Computed values

Sb₂Te₃ monolayer supported on In(001) was studied in r²SCAN+rVV10 with HSE06 band edges (remark: this method failed a lab check: a barrier's change between two contacts, against spectra), where its electron barrier height equals -0.228 eV and its hole barrier height equals 0.962 eV. Within r²SCAN+rVV10 with HSE06 band edges, a film of orthorhombic W₂C(101) on cubic BAs(111)A, coincidence cell 3 (remark: this method failed a lab check: a barrier's change between two metals on one substrate) is found to have an electron barrier height of 1.23 eV and a hole barrier height of 0.521 eV. Within r²SCAN+rVV10 with HSE06 band edges, a film of orthorhombic SrNbO₃(010) on orthorhombic SrZrO₃(010) (remark: this method failed a lab check: a barrier's change between two metals on one substrate) is found to have an electron barrier height of 0.665 eV and a hole barrier height of 4.64 eV. Within r²SCAN+rVV10 with HSE06 band edges, monolayer MoTe2 on Cd(0001) (remark: this method failed a lab check: a barrier's change between two contacts, against spectra) is found to have an electron barrier height of 0.347 eV and a hole barrier height of 1.03 eV. Er₃Si₅ on top of CdS(0001̄) was studied in r²SCAN with HSE06 band edges (remark: this method failed a lab check: a barrier's change between two contacts on one III–V crystal; this method failed a lab check: a barrier's change between two nitrides or other such compounds on Si or Ge; 4f levels left out), where its electron barrier height equals -0.145 eV and its hole barrier height equals 2.31 eV. a film of cubic Pd(111) on rhombohedral Al₂O₃(0001) was studied in r²SCAN+rVV10 with HSE06 band edges (remark: this method failed a lab check: a barrier's change between two metals on one substrate), where its electron barrier height equals 5.30 eV and its hole barrier height equals 2.89 eV. Within r²SCAN+rVV10 with HSE06 band edges, Fm-3m Co2MnSi(211) on P4/nmm LaCuOS(101) (remark: this method failed a lab check: a barrier's change between two metals on one substrate) is found to have an electron barrier height of 1.62 eV and a hole barrier height of 1.24 eV. a film of cubic Ti₃AlN(100) on cubic BaSnO₃(100), coincidence cell 3 was studied in r²SCAN+rVV10 with HSE06 band edges (remark: this method failed a lab check: a barrier's change between two metals on one substrate), where its electron barrier height equals -0.546 eV and its hole barrier height equals 3.13 eV. Within r²SCAN+rVV10 with HSE06 band edges, Ir(001) on top of TiO₂(101) (anatase type) is found to have an electron barrier height of 0.443 eV. Within r²SCAN+rVV10 with HSE06 band edges, a film of cubic Ag(100) on cubic SrTiO₃(100) (remark: this method failed a lab check: a barrier's change between two metals on one substrate) is found to have an electron barrier height of 0.201 eV and a hole barrier height of 3.13 eV. a film of cubic ScPd₃(100) on cubic KBr(100) was studied in r²SCAN+rVV10 with HSE06 band edges (remark: this method failed a lab check: a barrier's change between two metals on one substrate), where its electron barrier height equals 2.11 eV and its hole barrier height equals 3.41 eV. Re on top of In₂AsP(110) was studied in r²SCAN with HSE06 band edges (remark: this method failed a lab check: a barrier's change between two contacts on one III–V crystal; this method failed a lab check: a barrier's change between two nitrides or other such compounds on Si or Ge), where its electron barrier height equals -0.169 eV and its hole barrier height equals 0.920 eV. a film of cubic Pt(100) on tetragonal HfSiO₄(110) was studied in r²SCAN+rVV10 with HSE06 band edges (remark: this method failed a lab check: a barrier's change between two metals on one substrate), where its electron barrier height equals 2.97 eV and its hole barrier height equals 4.32 eV. Er on InP(001) was studied in r²SCAN with HSE06 band edges (remark: this method failed a lab check: a barrier's change between two contacts on one III–V crystal; this method failed a lab check: a barrier's change between two nitrides or other such compounds on Si or Ge; 4f levels left out), where its electron barrier height equals -0.0247 eV and its hole barrier height equals 1.36 eV. Within r²SCAN+rVV10 with HSE06 band edges, a film of tetragonal MoO₂(100) on trigonal SiO₂(101̄0) (remark: this method failed a lab check: a barrier's change between two metals on one substrate) is found to have an electron barrier height of 4.01 eV and a hole barrier height of 3.85 eV. Within r²SCAN+rVV10 with HSE06 band edges, monolayer PtSe2 on Co(0001) (remark: this method failed a lab check: a barrier's change between two contacts, against spectra) is found to have an electron barrier height of 1.06 eV and a hole barrier height of 0.684 eV. Within r²SCAN+rVV10 with HSE06 band edges, a film of tetragonal CoPt(100) on tetragonal HfO₂(100) (remark: this method failed a lab check: a barrier's change between two metals on one substrate) is found to have an electron barrier height of 2.41 eV and a hole barrier height of 3.89 eV. a film of orthorhombic PdSi(011) on cubic NaI(100) was studied in r²SCAN+rVV10 with HSE06 band edges (remark: this method failed a lab check: a barrier's change between two metals on one substrate), where its electron barrier height equals 2.10 eV and its hole barrier height equals 2.37 eV. NbC on top of CdSe(101̄0) was studied in r²SCAN with HSE06 band edges (remark: this method failed a lab check: a barrier's change between two contacts on one III–V crystal; this method failed a lab check: a barrier's change between two nitrides or other such compounds on Si or Ge), where its electron barrier height equals -0.479 eV and its hole barrier height equals 1.89 eV. a film of cubic Pt(100) on hexagonal Si₃N₄(101̄0), coincidence cell 3 was studied in r²SCAN+rVV10 with HSE06 band edges (remark: this method failed a lab check: a barrier's change between two metals on one substrate), where its electron barrier height equals 3.93 eV and its hole barrier height equals 1.86 eV. MoSSe monolayer (Se side down) supported on Ti(112̄0) was studied in r²SCAN+rVV10 with HSE06 band edges (remark: the sheet didn't stay whole; this method failed a lab check: a barrier's change between two contacts, against spectra), where its electron barrier height equals 1.03 eV and its hole barrier height equals 0.917 eV. Within r²SCAN+rVV10 with HSE06 band edges, a film of hexagonal Ti(0001) on orthorhombic Ag₂SO₄(001) (remark: this method failed a lab check: a barrier's change between two metals on one substrate) is found to have an electron barrier height of 0.571 eV and a hole barrier height of 2.59 eV. Within r²SCAN+rVV10 with HSE06 band edges, P6/mmm YCu5(10-10) on Fd-3m Ge(111), fit 2 (remark: this method failed a lab check: a barrier's change between two metals on one substrate) is found to have an electron barrier height of 0.437 eV and a hole barrier height of 0.234 eV. Within r²SCAN+rVV10 with HSE06 band edges, a film of cubic CoSi₂(111) on monoclinic HfO₂(101̄) (remark: this method failed a lab check: a barrier's change between two metals on one substrate) is found to have an electron barrier height of 1.68 eV and a hole barrier height of 3.98 eV.